hydroxylated monoclinic HfO2(-111) surface (2.3 terminal OH/nm², 2.3 bridging OH/nm²), surface Hf atom (bonded to 6 O, and to I of the adsorbate; 1.9 Å below the adsorbate-free surface's top heavy atom) beside intact adsorbed HI, areal coverage of 0.76 per square nanometer / r2SCAN ΔSCF on r2SCAN+rVV10 geometries (remark: its lab check passed, but had no case like this; at best metastable, as a reacted form is lower; less sure for a transition metal in a compound) / Hf 4f7/2 core-level shift with respect to the substrate line: 0.15 eV / initial-state contribution to the substrate-referenced hafnium 4f7/2 binding-energy shift: 0.14 eV / final-state (screening) contribution to the Hf 4f7/2 binding energy shift from the substrate line: 0.01 eV